Computed values

Formula	Space group	Functional	Result
CH3CoNa3O7P2	P2_1/m	r2SCAN+rVV10	mean Bader charge (Na) 0.88 e; mean Bader charge (Co) 1.40 e; mean Bader charge (H) 0.22 e; mean Bader charge (C) -1.32 e; mean Bader charge (P) 3.67 e; mean Bader charge (O) -1.53 e
Ti3TaPd2	P4/mmm	r2SCAN	plasma frequency 2.77 eV; rms Fermi velocity 2.22 ×10⁵ m/s; resistivity times mean free path 15.8 ×10⁻¹⁶ Ω m²; lowest plasma frequency 1.84 eV; highest plasma frequency 3.13 eV; resistivity times mean free path along best axis 12.6 ×10⁻¹⁶ Ω m²